{"formula": "HfPt2Ag", "sg": "I4/mmm", "xc": "r2SCAN meta-GGA", "electrons per atom (filled shells, Hf 5d)": 3.0, "band centre from the Fermi level (filled shells, Hf 5d) [eV]": -3.42, "electrons per atom (filled shells, Pt 5d)": 9.0, "band centre from the Fermi level (filled shells, Pt 5d) [eV]": -3.62, "electrons per atom (filled shells, Ag 4d)": 9.7, "band centre from the Fermi level (filled shells, Ag 4d) [eV]": -5.42}
{"formula": "MnBaH2Cl8", "sg": "C2/m", "xc": "r2SCAN+U+rVV10", "electrons per atom (filled shells, Ba 5p)": 6.0, "band centre from the valence band top (filled shells, Ba 5p) [eV]": -11.57, "electrons per atom (filled shells, Mn 3d)": 5.0, "band centre from the valence band top (filled shells, Mn 3d) [eV]": -4.05, "electrons per atom (filled shells, H 1s)": 0.5, "band centre from the valence band top (filled shells, H 1s) [eV]": -5.70}
{"formula": "Ga3CuSr4", "sg": "Pmm2", "xc": "r2SCAN meta-GGA", "electrons per atom (filled shells, Cu 3d)": 9.8, "band centre from the Fermi level (filled shells, Cu 3d) [eV]": -3.00, "electrons per atom (filled shells, Ga 4s)": 1.4, "band centre from the Fermi level (filled shells, Ga 4s) [eV]": -5.95, "electrons per atom (filled shells, Ga 4p)": 3.0, "band centre from the Fermi level (filled shells, Ga 4p) [eV]": -1.49}
{"formula": "GaAgMg3", "sg": "C2/m", "xc": "r2SCAN meta-GGA", "electrons per atom (filled shells, Ag 4d)": 9.9, "band centre from the Fermi level (filled shells, Ag 4d) [eV]": -5.51, "electrons per atom (filled shells, Ga 4s)": 1.6, "band centre from the Fermi level (filled shells, Ga 4s) [eV]": -6.14, "electrons per atom (filled shells, Ga 4p)": 3.2, "band centre from the Fermi level (filled shells, Ga 4p) [eV]": -2.93}
{"formula": "PaInTl2Cl8", "sg": "P2/m", "xc": "r2SCAN+rVV10", "electrons per atom (filled shells, Pa 6d)": 2.5, "electrons per atom (filled shells, Pa 5f)": 1.6, "band centre from the valence band top (filled shells, Pa 5f) [eV]": -2.90, "electrons per atom (filled shells, Cl 3p)": 5.3, "band centre from the valence band top (filled shells, Cl 3p) [eV]": -2.91}
{"formula": "PtNi2", "sg": "Cmcm", "xc": "r2SCAN meta-GGA", "electrons per atom (filled shells, Ni 3d)": 8.8, "band centre from the Fermi level (filled shells, Ni 3d) [eV]": -2.18, "electrons per atom (filled shells, Pt 5d)": 9.0, "band centre from the Fermi level (filled shells, Pt 5d) [eV]": -3.91}
{"formula": "GaV3N", "sg": "Cmcm", "xc": "r2SCAN meta-GGA", "electrons per atom (filled shells, N 2p)": 4.1, "band centre from the Fermi level (filled shells, N 2p) [eV]": -6.27}
{"formula": "Rh2LaAs2", "sg": "C2/m", "xc": "r2SCAN meta-GGA", "electrons per atom (filled shells, As 4s)": 1.6, "band centre from the Fermi level (filled shells, As 4s) [eV]": -11.88, "electrons per atom (filled shells, As 4p)": 3.4, "band centre from the Fermi level (filled shells, As 4p) [eV]": -4.27}
{"formula": "K2Zn5P4", "sg": "Cmcm", "xc": "r2SCAN meta-GGA", "electrons per atom (filled shells, K 3p)": 6.0, "band centre from the valence band top (filled shells, K 3p) [eV]": -14.54, "electrons per atom (filled shells, Zn 3d)": 10, "band centre from the valence band top (filled shells, Zn 3d) [eV]": -7.20, "electrons per atom (filled shells, P 3p)": 4.7, "band centre from the valence band top (filled shells, P 3p) [eV]": -2.66}
{"formula": "In5TlSe7", "sg": "P21/m", "xc": "r2SCAN+rVV10", "electrons per atom (filled shells, Se 4p)": 4.5, "band centre from the valence band top (filled shells, Se 4p) [eV]": -2.64}
{"formula": "CaGa2Te4", "sg": "Cccm", "xc": "r2SCAN+rVV10", "electrons per atom (filled shells, Ga 4s)": 1.2, "band centre from the valence band top (filled shells, Ga 4s) [eV]": -6.67, "electrons per atom (filled shells, Ga 4p)": 1.9, "electrons per atom (filled shells, Te 5s)": 1.7, "band centre from the valence band top (filled shells, Te 5s) [eV]": -10.62, "electrons per atom (filled shells, Te 5p)": 4.5}
{"formula": "Y6SiAs2Se3", "sg": "C2/m", "xc": "r2SCAN meta-GGA", "electrons per atom (filled shells, Y 4d)": 2.0, "electrons per atom (filled shells, Si 3p)": 3.3, "band centre from the Fermi level (filled shells, Si 3p) [eV]": -1.94, "electrons per atom (filled shells, As 4s)": 1.5, "band centre from the Fermi level (filled shells, As 4s) [eV]": -11.37, "electrons per atom (filled shells, As 4p)": 4.0}
{"formula": "C20H10Br2O5", "sg": "Cc", "xc": "r2SCAN+rVV10", "electrons per atom (filled shells, C 2p)": 2.7, "band centre from the valence band top (filled shells, C 2p) [eV]": -5.19, "electrons per atom (filled shells, H 1s)": 0.7, "band centre from the valence band top (filled shells, H 1s) [eV]": -7.15, "electrons per atom (filled shells, O 2p)": 4.1, "band centre from the valence band top (filled shells, O 2p) [eV]": -5.81}
{"formula": "ScY6S8", "sg": "Fm-3m", "xc": "r2SCAN meta-GGA", "electrons per atom (filled shells, Y 4d)": 2.1, "electrons per atom (filled shells, Sc 3d)": 1.7, "electrons per atom (filled shells, S 3p)": 4.7, "band centre from the Fermi level (filled shells, S 3p) [eV]": -5.13}
{"formula": "Ru3Cr2V3", "sg": "Immm", "xc": "r2SCAN meta-GGA", "electrons per atom (filled shells, V 3d)": 3.8, "band centre from the Fermi level (filled shells, V 3d) [eV]": -2.64, "electrons per atom (filled shells, Cr 3d)": 5.0, "band centre from the Fermi level (filled shells, Cr 3d) [eV]": -2.44, "electrons per atom (filled shells, Ru 4d)": 7.3, "band centre from the Fermi level (filled shells, Ru 4d) [eV]": -3.45}
{"formula": "C10H6Cl6N2Zn", "sg": "P-4b2", "xc": "r2SCAN+rVV10", "electrons per atom (filled shells, H 1s)": 0.7, "band centre from the valence band top (filled shells, H 1s) [eV]": -5.77, "electrons per atom (filled shells, Cl 3p)": 5.3, "band centre from the valence band top (filled shells, Cl 3p) [eV]": -2.16}
{"formula": "AlGaMgO4", "sg": "P4122", "xc": "r2SCAN meta-GGA", "electrons per atom (filled shells, O 2p)": 5.2, "band centre from the valence band top (filled shells, O 2p) [eV]": -2.09}
{"formula": "indium thiobromide", "sg": "P3m1", "xc": "r2SCAN+rVV10", "electrons per atom (filled shells, In 5s)": 0.9, "band centre from the valence band top (filled shells, In 5s) [eV]": -5.37, "electrons per atom (filled shells, In 5p)": 1.5, "electrons per atom (filled shells, S 3p)": 4.6, "band centre from the valence band top (filled shells, S 3p) [eV]": -1.49, "electrons per atom (filled shells, Br 4p)": 5.3}
{"formula": "CuY2P2O", "sg": "C2/m", "xc": "r2SCAN meta-GGA", "electrons per atom (filled shells, O 2p)": 4.9, "band centre from the valence band top (filled shells, O 2p) [eV]": -4.97}
{"formula": "PdAgK2F6", "sg": "Fm-3m", "xc": "r2SCAN meta-GGA", "electrons per atom (filled shells, F 2p)": 5.7, "band centre from the Fermi level (filled shells, F 2p) [eV]": -4.74}
{"formula": "Ir4TiLa2Si3", "sg": "P-4m2", "xc": "r2SCAN meta-GGA", "electrons per atom (filled shells, Ir 5d)": 8.0, "band centre from the Fermi level (filled shells, Ir 5d) [eV]": -3.33, "electrons per atom (filled shells, Si 3p)": 2.8, "band centre from the Fermi level (filled shells, Si 3p) [eV]": -4.04}
{"formula": "Np3KCs2S8", "sg": "R3m", "xc": "r2SCAN+rVV10", "electrons per atom (filled shells, Cs 5p)": 6.0, "band centre from the valence band top (filled shells, Cs 5p) [eV]": -8.15, "electrons per atom (filled shells, K 3p)": 6.0, "band centre from the valence band top (filled shells, K 3p) [eV]": -13.96, "electrons per atom (filled shells, Np 6d)": 2.3, "electrons per atom (filled shells, Np 5f)": 3.9}
{"formula": "GaCuPdMn", "sg": "F-43m", "xc": "r2SCAN meta-GGA", "electrons per atom (filled shells, Mn 3d)": 5.5, "band centre from the Fermi level (filled shells, Mn 3d) [eV]": -3.25, "electrons per atom (filled shells, Pd 4d)": 9.3, "band centre from the Fermi level (filled shells, Pd 4d) [eV]": -3.78, "electrons per atom (filled shells, Cu 3d)": 9.7, "band centre from the Fermi level (filled shells, Cu 3d) [eV]": -3.38}
{"formula": "Cu2Ba3K2Sb2S10", "sg": "C2/m", "xc": "r2SCAN+rVV10", "electrons per atom (filled shells, Sb 5s)": 1.7, "band centre from the valence band top (filled shells, Sb 5s) [eV]": -9.18, "electrons per atom (filled shells, Sb 5p)": 2.7, "electrons per atom (filled shells, S 3p)": 4.9, "band centre from the valence band top (filled shells, S 3p) [eV]": -2.91}